DFT results

* amorphous-phase In2O3, O atom (bonded to 3 In; 3.28 Å from the defect) at an O vacancy holding two H (charge +2; as one H on metal and a hydroxyl; the missing O was bonded to 3 In; nearest metals In at 2.2 Å, In at 2.3 Å, In at 2.4 Å, In at 3.2 Å and In at 3.2 Å): DFT-r2SCAN (remark: such values missed their lab check; a learned potential made the glass) quadrupole coupling C_Q of ¹⁷O 2.86 MHz, field-gradient asymmetry η 0.74
* loss of one H atom from adsorbed CH2CHCH to the Rh(100) surface, leaving CH2CCH* and H*: optB88-vdW//rev-vdW-DF2 (remark: the same calculation in rev-vdW-DF2 missed its lab check) activation barrier from the adsorbed reactant 0.29 eV
* monoclinic ZrO2 (space group P21/c), Sc on Zr's site next to Si on Zr's site, charge -1, C1 symmetry, local vibrational mode: the 2nd highest of 3: HSE06 at r²SCAN's lattice (remark: its lab check passed, but had no case like this) harmonic wavenumber 883 cm-1
* beta-gallium oxide (space group C2/m, monoclinic), Be_Ga–In_Ga complex, charge +1, spin 1, on the Ga site with 4 O at a mean 1.84 Å and the Ga site with 6 O at a mean 2.00 Å, about C1 symmetry, nucleus: Ga with 6 O at 1.91 to 2.11 Å, 4.19 Å from the atom with the most spin: DFT-HSE06 net spin on the atom (in its Voronoi cell) -0.005 electrons, net s spin on the atom (in its PAW sphere) -0.002 electrons, net p spin on the atom (in its PAW sphere) -0.004 electrons, net d spin on the atom (in its PAW sphere) -0.001 electrons
* bare bixbyite Sc2O3(111), ligand transfer O* + Hacac → O-H* + acac*, which hands acac to a top Sc atom (originally bonded to 5 O), 1.67 nm² cell: HSE06-D3(BJ)//r²SCAN+rVV10 (remark: not checked against measurements) adsorption energy before reaction (negative if bound) -1.63 eV, reaction energy (from the separated reactants to the product) -2.35 eV, reaction energy (from the separated reactants to the product, in the surface's lowest form found) -2.51 eV
* In-Ga-Zn oxide (amorphous, 3:1:2 metal atomic ratio), O atom (bonded to 3 In and 1 Ga; 1.85 Å from the defect) at interstitial H (charge -1; as a hydroxyl; nearest metals Ga at 2.4 Å, Ga at 2.5 Å, In at 2.6 Å, In at 2.7 Å and Zn at 3.2 Å): DFT-r2SCAN (remark: such values missed their lab check; a learned potential made the glass; it may ionize in a larger cell; metals trap two of the electrons, and in HSE06 such forms are almost never as stable as charge +1) quadrupole coupling C_Q of ¹⁷O 2.47 MHz, field-gradient asymmetry η 0.70
* bulkward diffusion of F at RuSi(110) with the CsCl structure (Ru/Si termination), 1.4 F atoms/nm², from the lowest-energy site within 2.15 Å below the surface to the lowest-energy site at a depth of 2.15–4.3 Å: RPBE + harmonic transition-state theory on rescaled rev-vdW-DF2 geometries and vibrations (remark: not checked against measurements; the shallow and deep sites lie at nearly one depth; a host atom moved far off its site; metastable, as a structure with a displaced host atom lies lower; rough, as the saddle is mainly a motion of other atoms) log10 of the rate constant in s⁻¹ (200 °C) 12.3, log10 of the rate constant in s⁻¹ (300 °C) 12.4, log10 of the rate constant in s⁻¹ (400 °C) 12.4
* slab model of the monoclinic ZrO2 (-111) surface (P21/c, free-standing, 6 cation layers), 2×1 cell, bare, 2 Y on Zr sites and 1 O vacancy per 89 Å² cell, dopants in the outermost cation layer: r²SCAN+rVV10 (remark: not checked against measurements) mean change on doping in the bond vectors of cation layer 1 (counted from the face near the dopants) 0.26 Å, mean change on doping in the bond vectors of cation layer 2 (counted from the face near the dopants) 0.07 Å, mean change on doping in the bond vectors of cation layer 3 (counted from the face near the dopants) 0.02 Å, mean change on doping in the bond vectors of cation layer 4 (counted from the face near the dopants) 0.01 Å, mean change on doping in the bond vectors of cation layer 5 (counted from the face near the dopants) 0.00 Å, mean change on doping in the bond vectors of cation layer 6 (counted from the face near the dopants) 0.00 Å
* hydroxylated monoclinic HfO2(-111), with 2.3 terminal OH and 2.3 bridging OH per nm², Si atom (bonded to 2 H and 2 N, and to O of the surface) of intact adsorbed SiH2(NEt2)2, coverage 0.57 per nm²: r²SCAN+rVV10 shortest bond length Si-H 1.47 Å, longest bond length Si-H 1.50 Å, shortest bond length Si-N 1.93 Å, longest bond length Si-N 1.98 Å, bond length Si-O (to the surface) 1.72 Å, height above the adsorbate-free surface's top heavy atom 0.7 Å
* GaN(10-10), clean surface, band of the skeletal bend at N bonded to two C, Ga and Hf (mixed with the skeletal bend at Ga bonded to four N; one mode per cell) at the reacting site after the step Hf(NMe2)4 → Hf(NMe2)3* + NMe2*, simulation cell of 1.0 nm²: DFT-PBEsol (remark: not checked against measurements; the product may have lower forms) infrared intensity (per cell, field normal to the surface) 0.2 km/mol
* monoclinic P21/c Hf0.5Zr0.5O2, film constrained in plane to the (101) net of the polar phase, biaxially strained by +2%, own lowest-energy orientation, alloy modeled by one Hf16Zr16O64 SQS: DFT-r2SCAN (remark: not checked against measurements) energy relative to the polar Pca21 film 13.6 meV per formula unit
* hexagonal lanthanum oxide (space group P-3m1, trigonal), Y_La–V_O complex, q = -2, O site (6 × La, 2.73 Å): DFT-r2SCAN (remark: such values missed their lab check, which had only other elements) initial-state La 3d binding-energy shift from the perfect crystal (one atom 4.3 Å from the defect's centre, the higher in value of 2 sorts there) -0.33 eV, initial-state La 3d binding-energy shift from the perfect crystal (one atom 5.0 Å from the defect's centre, the lower in value of 2 sorts there) -0.39 eV, initial-state La 3d binding-energy shift from the perfect crystal (one atom 5.0 Å from the defect's centre, the higher in value of 2 sorts there) -0.32 eV